HSE06 run on an N dangling bond (backed by two Si and one Ga) with added F near the interface of Si3N4 on the polar faces of Al0.25Ga0.75N, 1.1 Å into the amorphous Si3N4 from interface 1, the metal face, (0001), of Al0.25Ga0.75N against Si3N4 (remark: one site in one model; the passivant doesn't stay bonded at the defect; the defect moves or rebonds away from this site) finished: net spin moment (charge state -1) = 1 μB, length of the F atom's shortest bond, to Al (charge state -1) = 1.885 Å, intrinsic atomic orbital (IAO) charge of the F atom (charge state -1) = -0.49 e, largest Hirshfeld spin of one atom, on N (charge state -1) = 0.64 μB
r2SCAN+rVV10 run on amorphous HfSiO4, reaction Si-O + NH3 → Si-NH2 + H-O of one molecule with one Si-O bond, at one 1.6 Å bond picked for a low transition state, with the attacked Si bonded to 4 O, and the leaving O to 2 Si at an angle of 130° to the bond (remark: a learned potential made the glass; the attacked bond doesn't fully break) finished: theoretical gap of the cell at Γ (at the transition state) = 4.87 eV, theoretical gap of the cell at Γ (in the product) = 4.57 eV
HSE06 run on Ga vacancy near the GaN(1-100)/SiO₂ interface, d = 6.3 Å from interface 1 into GaN, NN: 4 N (remark: one site in one model; a broken-symmetry spin state; this method missed its lab check) finished: effective correlation energy U (charge 0) = 0.73 eV
ωB97X-D3(BJ) run on protolytic ligand substitution of RuCl₄(g) with (CH₃)₂NNH₂(g) that produces Ru(CH₃N(CH₃)NH)Cl₃(g) and releases HCl(g) (remark: a ground state's spin is unsure) finished: Ru-Cl distance (reacting bond in the first reactant) = 2.16 Å, Ru-Cl Mayer bond order (reacting bond in the first reactant) = 1.10, Hirshfeld charge on the Ru in the first reactant = 0.51 e
r2SCAN+rVV10 run on OH/H-terminated Si₀.₅Ge₀.₅(100) (OH on Si and H on Ge in each dimer, alternating sides of the row), etch step (*Ge)2(*GeH)Si(OH) + HF(g) + H2O(g) → (*Ge)2SiF(OH) + *GeH2 + H2O(g) (HF breaking the Si-Ge dimer bond, with H2O as the proton's relay), at the Si atom initially bonded to one O (1.66 Å) and three Ge (2.39, 2.39, 2.46 Å), 2.46 Å bond cleaved, 1.22 nm² surface cell (remark: its k-points omit Γ, so the gap may be too wide; one random arrangement of the alloy) finished: highest occupied level of the slab (before the step, relative to vacuum) = -4.72 eV, lowest unoccupied level of the slab (before the step, relative to vacuum) = -3.23 eV, highest occupied level of the slab (after the step, with any gaseous product gone, relative to vacuum) = -5.19 eV, lowest unoccupied level of the slab (after the step, with any gaseous product gone, relative to vacuum) = -3.69 eV
r²SCAN run on ruthenium substituted on a Si site at the CSL interface between C54-type TiSi₂(001) and bcc Ta(110), 1.18 nm² of interface per impurity atom, 6:15 surface cell coincidence, in-plane misorientation 10.7°, Ta slab strained by 1.6% and 0.2%, a axis shortest and c axis longest (remark: this method missed its lab check; an idealized interface, with no sites tried inside the Ta; the conductor would break within itself first) finished: Rice-Wang change in the work of separation per solute atom (negative if embrittling) (solute on the Ta fracture surface) = 1.06 eV, change in the work of separation per area (solute on the Ta fracture surface) = 0.14 J/m²
r2SCAN on HSE06 geometries run on α-Al2O3 (space group R-3c), Zr on Al's site next to Zr on Al's site, charge +1, spin 1/2, about D3 symmetry, nucleus: Zr with 6 O at 2.02 to 2.16 Å, part of the defect and with the most spin, mean of 2 alike finished: net spin on the atom (in its Voronoi cell) = 0.348 electrons
r2SCAN ΔSCF on HSE06 geometries run on a-Al₂O₃-coated a-InGaZnO₄, Al atom (bonded to 4 O at 1.68 to 1.87 Å; 3.0 Å from the defect's centre; 1.9 Å into the amorphous Al2O3 from the interface) at an O vacancy with added S (charge +6; 0.9 Å into the amorphous InGaZnO4 from the interface) in a stack (remark: atoms' shifts narrowly missed their lab check; one small model of the interface; includes a wider rearrangement of the stack; an unsure alignment; atoms move off their sites; the frozen core made Al's shifts 12% off in test molecules) finished: core-level Al 2p binding-energy shift (relative to the mean line inside the amorphous Al2O3 without the defect) = 1.33 eV
r2SCAN molecular dynamics run on chlorinated m-HfO₂(-111) with 2.3 on-top Cl and 6.9 bridge-site Cl per nm², one impact of a neutral 15 eV Ar atom, incident along the normal, aimed at a point 0.1 Å from the middle of the widest gap between the top atoms, trajectory axis 0.14 Å from O sitting 0.6 Å below the top and 1.89 Å from Hf sitting 0.1 Å below the top, slab temperature 0 K, depth below the host's uppermost atom (above it counts as negative) (remark: the total energy wasn't well conserved; one trajectory, not a mean) finished: gain in potential energy (at 309.3 fs) = 5.50 eV
binary-encounter-Bethe (BEB) theory on G0W0 levels//ωB97X-D3(BJ) run on gaseous SiF, name: fluorosilylidyne radical (remark: not checked against measurements) finished: total electron-impact ionization cross section at 8 eV = 0.0854 Å², total electron-impact ionization cross section at 10 eV = 0.452 Å², total electron-impact ionization cross section at 12 eV = 0.765 Å², total electron-impact ionization cross section at 15 eV = 1.32 Å², total electron-impact ionization cross section at 20 eV = 2.27 Å², total electron-impact ionization cross section at 30 eV = 3.57 Å²
r²SCAN run on amorphous-phase Ga₂O₃, O atom (bonded to 4 Ga; 3.44 Å from the defect) at an O vacancy holding two H (charge 0; as two H on metals; the missing O was bonded to 3 Ga; nearest metals Ga at 1.9 Å, Ga at 2.2 Å, Ga at 2.6 Å, Ga at 2.7 Å and Ga at 2.9 Å) (remark: not checked against measurements; a learned potential made the glass; with the core hole its sign may differ) finished: initial-state O 1s binding-energy shift (relative to its element's mean in the defect-free film) = -0.12 eV, initial-state O 1s binding-energy shift (relative to the same atom without the defect) = -0.01 eV
HSE06 on r2SCAN geometries run on amorphous indium gallium oxide with an atomic In:Ga ratio of 3:1, O atom (bonded to 3 In and 1 Ga; 3.91 Å from the defect) at interstitial H (charge +1; as a hydroxyl; nearest metals In at 2.6 Å, Ga at 2.6 Å, Ga at 2.7 Å, In at 2.9 Å and In at 2.9 Å) (remark: such values missed their lab check; a learned potential made the glass) finished: quadrupole coupling C_Q of ¹⁷O = -2.11 MHz
HSE06 run on zinc on the hafnium site near the interface of a-HfO₂ on a-InGa₃Zn₂O₈, layer: amorphous HfO₂, distance from interface 2: 1.3 Å, bonded atoms: 6 O (remark: one site in one model; a broken-symmetry spin state; this method missed its lab check) finished: effective correlation energy U (charge 0) = 0.61 eV
PW6B95-D3(BJ)//ωB97X-D3(BJ) run on gas-phase insertion Ti(CH3)2Cp2 + SiH2 → Ti(SiH2CH3)(CH3)Cp2 (remark: the same calculation in ωB97M-V missed its lab check on transition metals' reaction enthalpies) finished: reaction enthalpy at 298 K = -291.2 kJ/mol
HSE06 run on zinc-blende GaAs (space group F-43m), Ga on As's site next to Si on As's site, charge 0, spin 1/2, about C1 symmetry, nucleus: Ga with 3 As at 2.42 to 2.49 Å and 1 Ga at 2.50 Å, 2.5 Å from the atom with the most spin (remark: sensitive to the k-mesh) finished: net spin on the atom (in its Voronoi cell) = 0.102 electrons, net s spin on the atom (in its PAW sphere) = 0.012 electrons, net p spin on the atom (in its PAW sphere) = 0.076 electrons, net d spin on the atom (in its PAW sphere) = 0.008 electrons
RPBE//rev-vdW-DF2 run on decomposition of surface-bound CH₃CH(CH₃)OH to surface-bound CH₃CH(CH₃)O and H on Rh(111) with 3.0 coadsorbed CH₂CHCH₂ per nm², surface cell area 1.01 nm² (remark: any barrier to entering the layer is left out) finished: energy of the transition state relative to the gas-phase reactant = 1.58 eV
HSE06 run on interstitial O near the interface of Al2O3 on As-terminated In0.5Ga0.5As(001), 0.4 Å into the In0.5Ga0.5As from interface 1, the upper As-terminated (001) face of In0.5Ga0.5As against Al2O3, bonded to 3 Al at charge 0, bonded to 3 Al at charge -2, Fermi level at the VBM of In0.5Ga0.5As, against O2 molecules (remark: one site in one model; the defect moves or rebonds away from this site; its depth differs with its charge; not checked against measurements) finished: formation energy (charge -1) = -3.64 eV, formation energy (charge -2) = -3.14 eV
harmonic transition-state theory on optB88-vdW//rev-vdW-DF2 run on bond scission in Ta(CH₃O)(NH₂)* to give Ta(CH₃O)* and NH₂* on the N-terminated ε-TaN(10-11) slab (remark: the same calculation in rev-vdW-DF2 missed its lab check on barriers) finished: log10 of the forward rate constant in s⁻¹ (200 °C) = 6.2, log10 of the forward rate constant in s⁻¹ (300 °C) = 7.4, log10 of the forward rate constant in s⁻¹ (400 °C) = 8.3, log10 of the backward rate constant in s⁻¹ (300 °C, per site at unit coverages) = 6.1
r2SCAN+rVV10//rev-vdW-DF2 run on reaction Hf(N(CH3)2)2(NH2)(Cp)* + H* → Hf(N(CH3)2)(NH2)(Cp)* + HN(CH3)2* on Hf/N-terminated HfN(100) (remark: the same calculation in rev-vdW-DF2 missed its lab check; a much lower path may exist) finished: activation barrier from the separately adsorbed reactants = 2.24 eV
HSE06 on r2SCAN geometries run on amorphous indium gallium oxide with an atomic In:Ga ratio of 2:1, O vacancy (charge +1) (remark: not checked against measurements; a learned potential made the glass; such forms are almost never the stable ones; most sites may ionize in a larger cell; some sites aren't minima in HSE06; some sites ionize in HSE06) finished: standard deviation of the whole ESR pattern from In, Ga and H hyperfine splittings (mean over 17 sites) = 212.7 mT, standard deviation of the whole ESR pattern from In, Ga and H hyperfine splittings (lowest of 17 sites) = 65.9 mT, standard deviation of the whole ESR pattern from In, Ga and H hyperfine splittings (highest of 17 sites) = 453.1 mT, scatter (1σ) of the standard deviation of the whole ESR pattern from In, Ga and H hyperfine splittings (over 17 sites) = 113.9 mT
r2SCAN ΔSCF run on HfO₄Zr (space group Pc, #7), hafnium-site tungsten next to a zirconium vacancy, polar orthorhombic phase, Hf and Zr in alternate (001) planes, charge 0, atom: O with 1 O at 1.49 Å and 1 Hf at 2.11 Å, 1.7 Å from the defect (remark: such values missed their lab check) finished: core-level O 1s binding-energy shift (relative to the same site in the perfect crystal) = 1.46 eV, core-level O 1s binding-energy shift (relative to the mean over O's sites in the perfect crystal) = 1.24 eV, initial-state part of the O 1s shift (relative to the same site in the perfect crystal) = 1.23 eV, final-state (screening) part of the O 1s shift (relative to the same site in the perfect crystal) = 0.23 eV
DD-PBE0 run on H_O in a-InGaZnO₄ (cooling rate 270 K/ps), average over sites (remark: a learned potential made the glass; not checked against measurements; some of its traps are shallow in r2SCAN, and may ionise in a larger cell; leaves out sites that trap nothing; at some sites another trap is over 1 eV lower) finished: transition level below conduction band (+1/-1) = -0.17 eV
r²SCAN run on bixbyite In₂O₃, indium-site titanium next to indium-site zinc, charge state 0, on the In site with 6 O neighbors at 2.18 Å and the In site with 6 O neighbors at 2.13–2.23 Å finished: Bader charge of O (one atom 1.4 Å from the defect's centre) = -1.25 e, Bader charge of O (one atom 1.5 Å from the defect's centre) = -1.22 e, Bader charge of O (mean over 3 atoms 2.6 Å from the defect's centre) = -1.28 e, Bader charge of In (one atom 2.8 Å from the defect's centre) = 1.93 e, Bader charge of O (one atom 2.9 Å from the defect's centre) = -1.29 e, Bader charge of In (one atom 2.9 Å from the defect's centre) = 1.94 e
r²SCAN run on interstitial F at the metastable form of the coincidence interface of C54 TiSi2(001) with N-terminated wurtzite AlN(000-1), a single solute atom per 0.79 nm², 4:9 in-plane cell ratio, misoriented by 0.1°, AlN strained 2.5%/1.9%, shortest axis taken as a and longest as c (remark: this method missed its lab check; an idealized interface, with no sites tried inside the AlN; the clean interface may be only metastable; a lower, rearranged form on a fracture surface isn't counted; the conductor would break within itself first; the fracture surfaces are metastable; includes a transfer of charge that parted faces wouldn't have) finished: Rice-Wang change in the work of separation per solute atom (negative if embrittling) (solute on the AlN fracture surface) = 1.74 eV, change in the work of separation per area (solute on the AlN fracture surface) = 0.35 J/m²
RPBE//r2SCAN+rVV10 run on rearranged fluorinated wurtzite ZnO(10-10) with surface F, after 0.7 O/nm² are each replaced by 2 F, reaction O(surface) + F2(g) → 2 F(surface) + 1/2 O2(g), 1.34 nm² surface cell (remark: not checked against measurements) finished: mean reaction energy (from zero up to this coverage) = -3.44 eV
r2SCAN+rVV10 run on (100) surface of LiF, reaction Li* + F* + en(g) → Li vacancy + LiF(en)(g) (en = ethylenediamine) at a top Li atom (originally bonded to 5 F), 1.18 nm² surface cell (remark: not checked against measurements) finished: overall reaction energy per atom removed = 2.78 eV
LDA run on layered hexagonal (held flat) GaN with Ca on 16.7% of the cation sites and Hf on 16.7% of the cation sites, clamped to the wurtzite phase's (0001) plane at -2% biaxial strain, one quasi-random Ga32Ca8Hf8N48 cell (remark: not checked against measurements) finished: lattice constant a = 3.251 Å, lattice constant c = 5.321 Å
harmonic transition-state theory on r2SCAN+rVV10//rev-vdW-DF2 run on surface reaction RuF₅* + AlCl₂* ⟶ RuF₄* + AlCl₂F* on the Al/Ru-terminated RuAl(110) slab (remark: the same calculation in rev-vdW-DF2 missed its lab check on barriers; the slab's lower magnetic state isn't used) finished: log10 of the forward rate constant in s⁻¹ (200 °C, per site at unit coverages) = 8.8, log10 of the forward rate constant in s⁻¹ (300 °C, per site at unit coverages) = 9.4, log10 of the forward rate constant in s⁻¹ (400 °C, per site at unit coverages) = 9.8
HSE06 on r2SCAN+rVV10 geometries run on antipolar orthorhombic (Pbca) ZrO2 with Se on 1.56% of the anion sites, Zr₃₂O₆₃Se cell at its equilibrium lattice parameters (remark: not checked against measurements) finished: highest filled level relative to the polar Pca21 phase's (aligned at the anions) = -0.03 eV, lowest empty level relative to the polar Pca21 phase's (aligned at the anions) = -0.14 eV
LDA run on HfO₂:(Mg,W) in the polar Pca2₁ phase, on 6.25% and 6.25% of cation sites respectively, stress-free, one Hf₂₈Mg₂W₂O₆₄ SQS, most favourable unconstrained ferroelectric reversal path identified in a cell of 32 f.u. (remark: not checked against measurements) finished: switching barrier = 48.2 meV per formula unit
rev-vdW-DF2 run on Ti–I bond cleavage in TiI* on Al-terminated Al₃Ti(110) precovered to 10.7 C per nm², surface cell area 1.4 nm² (remark: the layer has a lower arrangement that the search missed; the surface itself rearranges; may include a further rebuilding of the surface) finished: Ti-I distance in the transition state (breaking bond) = 3.92 Å, magnitude of the transition state's imaginary frequency (rigid slab) = 34 cm-1, zero-point correction to the forward barrier = 0.00 eV
ωB97M-V/SMD//B3LYP-D4 run on TS of Ta–O bond cleavage by OH⁻ in water, for the TaO(OH)₂–OTaO(OH)₂ cluster model of Ta₂O₅, 1 further explicit water, etchant at 1 mol/L, hydrolysis; at this point: Ta-O breaks finished: Ta-O Wiberg bond order (bond to the leaving group) = 0.04, intrinsic atomic orbital charge on the central Ta = 1.97 e, intrinsic atomic orbital charge on the leaving O = -0.84 e